DFT results

r2SCAN on r2SCAN+rVV10 geometries gives a surface Ta atom (bonded to 4 N, and to N of the adsorbate; 0.5 Å below the adsorbate-free surface's top heavy atom) beside intact adsorbed HfCp(NMe2)3 on bare cubic TaN(100), distorted (coverage 0.65 per nm²) (remark: the thin slab distorts; the surface is metastable, as it has a lower form; a bond of the surface opens) a Bader charge of Ta (ground state) of 1.49 e and a Bader charge of Ta (with the core hole, counting its charge) of 0.92 e.
LAK on r2SCAN geometries predicts that an In atom (neighbours O at 2.10, 2.11, 2.13, 2.16 and 2.18 Å; nearest metal Zn at 3.04 Å; 4.44 Å from the defect) at an O vacancy (charge +1; the missing O was bonded to 2 In and 2 Zn; nearest metals Zn at 1.8 Å, In at 2.2 Å, In at 2.5 Å, Zn at 2.6 Å and Ga at 3.3 Å) in amorphous multicomponent oxide with In, Ga and Zn cations in a mole ratio of 1:1:2 (remark: a learned potential made the glass; this form is never the stable one in HSE06) has a net s spin on the atom (in its PAW sphere) of 0.002 electrons, a net p spin on the atom (in its PAW sphere) of 0.000 electrons and a net d spin on the atom (in its PAW sphere) of 0.000 electrons.
PBEsol ΔSCF on r2SCAN+rVV10 geometries predicts that an O atom (bonded to Mo) of intact adsorbed MoOCl4 on SiO2(101) (α-cristobalite, single SiOH: 4.9 nm⁻²) (surface coverage 0.61 nm⁻²) (remark: not checked against measurements) has a core-level O 1s binding-energy shift (relative to O bonded to Mo in gaseous MoOCl4) of -1.19 eV.
optB86b-vdW on r2SCAN geometries gives a substitutional cobalt impurity at the zirconium site (Co_Zr) in ZrB2 (space group P6/mmm, no. 191) (remark: not checked against measurements; may not be converged with the cell's size) a solution energy (against bulk Co and bulk Zr) of 4.73 eV.
r2SCAN+rVV10 gives monoclinic (P21/c) HfO2 with Y on 6.25% of the cation sites and Ta on 6.25% of the cation sites (stress-free, one quasi-random Hf28Y2Ta2O64 cell) (remark: not checked against measurements) an energy relative to the polar Pca21 phase of -36.8 meV per formula unit.
harmonic transition-state theory on optB88-vdW//rev-vdW-DF2 predicts that the reaction Co(iPr-dad)* → Co(CH3CH(CH3)NCHCNCH(CH3)CH3)* + H* on Si-terminated CoSi2(111) (iPr-dad: 1,4-diisopropyl-1,4-diazabutadiene) (remark: the same calculation in rev-vdW-DF2 missed its lab check on barriers; the barrier may be too low, as DFT didn't follow the whole path) has a log10 of the forward rate constant in s⁻¹ (200 °C) of 2.4, a log10 of the forward rate constant in s⁻¹ (300 °C) of 4.4, a log10 of the forward rate constant in s⁻¹ (400 °C) of 5.7 and a log10 of the backward rate constant in s⁻¹ (300 °C, per site at unit coverages) of 1.9.
r²SCAN gives a substitutional germanium impurity at the carbon site (Ge_C) in 3C-SiC (space group F-43m, no. 216) (electrically neutral) a displacement of Ge from the lattice site of 0.00 Å.
scalar-relativistic r2SCAN gives an isolated pair of neutral Cd and La atoms (lowest electronic state found) an energy of the next electron configuration found above the lowest (1.5 Å apart) of 0.02 eV, an energy of the next electron configuration found above the lowest (1.6 Å apart) of 0.14 eV, an energy of the next electron configuration found above the lowest (1.8 Å apart) of 0.03 eV, an energy of the next electron configuration found above the lowest (2 Å apart) of 0.11 eV, an energy of the next electron configuration found above the lowest (2.2 Å apart) of 0.21 eV and an energy of the next electron configuration found above the lowest (2.4 Å apart) of 0.29 eV.